{"compound": "Co4 Cu1 Fe1 Se8", "space_group": "F-43m", "method": "r2SCAN", "elastic stiffness constant C11 [GPa]": 151, "elastic stiffness constant C12 [GPa]": 66.8, "elastic stiffness constant C44 [GPa]": 48.7}
{"compound": "Ni6 P2 Sr1", "space_group": "Cmmm", "method": "r2SCAN", "magnetic polarization J [T]": 0.17, "spin polarization of the density of states at the Fermi level [%]": -7}
{"compound": "Ba2 Si3 Sn1 Zn4", "space_group": "P4mm", "method": "r2SCAN", "ε2^inter(0.5 eV)": 18, "ε2^inter(0.75 eV)": 15, "ε2^inter(1 eV)": 13, "ε2^inter(1.25 eV)": 18, "ε2^inter(1.5 eV)": 19, "ε2^inter(2 eV)": 21}
{"compound": "Ag2 Mg1 Sn1 Te4", "space_group": "I-42m", "method": "r2SCAN+rVV10", "electron effective mass in the ab plane [mₑ]": 0.11, "effective mass of electrons along the crystallographic c axis [mₑ]": 0.13}
{"compound": "Ga1 Ge2 In2 Rh1 Sc3", "space_group": "Amm2", "method": "r2SCAN", "L*": 76, "a*": -1, "colour coordinate b*": -3, "colour coordinate C* (CIELAB)": 3}
{"compound": "Cl8 Eu1 Tl2", "space_group": "P2/c", "method": "r2SCAN+rVV10", "ΔEf [eV atom⁻¹]": -1.45}
{"compound": "Ge2 Ir1 Pt1", "space_group": "P2₁/m", "method": "r2SCAN", "cell volume per atom [Å^3/atom]": 16.0}
{"compound": "Mg3 Sr5", "space_group": "P4/mmm", "method": "r2SCAN", "nearest-neighbour Sr–Mg distance [Å]": 3.63}
{"compound": "K3 Pm1 Se6 Y2", "space_group": "C2/m", "method": "r2SCAN+rVV10", "hole mass along the a-axis [mₑ]": 0.53, "hole effective mass along [010] [mₑ]": 0.53, "out-of-plane hole effective mass (⊥ ab) [mₑ]": 2.9}
{"compound": "Ca2 Mg1 Pd2", "space_group": "P4/mbm", "method": "r2SCAN", "ε2^inter(3 eV)": 6.3, "ε2^inter(5 eV)": 3.3}
{"compound": "Bi2 K2 S3 Se1", "space_group": "P1", "method": "r2SCAN shifted to the HSE06 gap + SOC", "real part of the refractive index at 589 nm with the electric field 18° off the b axis": 2.71, "RI at 589 nm (vibration direction 41° from a)": 3.31, "refractive index (589 nm, 15° from c)": 3.66}
{"compound": "La1 Pd2 Pt1 Si1", "space_group": "I4mm", "method": "r2SCAN", "N_5d(EF) of La in states/(eV·La atom)": 0.61, "N_4f(EF) of La in states/(eV·La atom)": 0.090, "N_4d(EF) of Pd in states/(eV·Pd atom)": 0.28, "N_5d(EF) of Pt in states/(eV·Pt atom)": 0.24, "N_3p(EF) of Si in states/(eV·Si atom)": 0.55}